DFT results

Compound & Symmetry & Case & Theory & Result & measured \\
\hline
L12 NbRu3 & Pm-3m & - & PBE & volume 14.7 Å³ per atom & - \\
ScInN2 & P4/mmm & - & PBEsol & mean electron mass 0.11 electron masses & - \\
cubic niobium carbide & - & in the unit cell of NbN & PBE & density of states within about 0.2 eV of the Fermi level 0.354 states/eV per atom; mean Fermi velocity 8.317 10⁵ m/s; shear modulus (Hill average) 224.6 GPa; Young's modulus (Hill average) 557.6 GPa; elastic constant C11 793.7 GPa; elastic constant C12 142.1 GPa & unstrained NbC (Fm-3m): shear modulus = 182 GPa, Young's modulus = 580 GPa; unstrained NbC (rock salt, Fm-3m): C11 = 620 GPa (single crystal), C12 = 200 GPa (single crystal) \\
Mo2NbN3 & #174 & -0.75% [0001] uniaxial strain & revTPSS & density of states within about 0.2 eV of the Fermi level 0.800 states/eV per atom & - \\